First-principles data

With phonons at Γ and the response to a field (r²SCAN), we obtain for WO3 in Pbcm a static permittivity, as AMSET was given it of 41.2 and a polar phonon's effective energy of 82 meV.
With phonons at Γ and the response to a field (r²SCAN+rVV10), we obtain for arsenic telluride in No. 34 (temperature: 300, bands: hse06, carriers: holes, doping: 19) a static permittivity, as AMSET was given it of 19.4 and a polar phonon's effective energy of 13 meV.
With phonons at Γ and the response to a field (r²SCAN+U+rVV10), we obtain for CuTeCl5 in P-1 a static permittivity, as AMSET was given it of 11.0 and a polar phonon's effective energy of 28 meV.
With phonons at Γ and the response to a field (r²SCAN), we obtain for InGa3O6 in R-3 (temperature: 300, bands: hse06, carriers: electrons, doping: 19) a static permittivity, as AMSET was given it of 14.2 and a polar phonon's effective energy of 74 meV.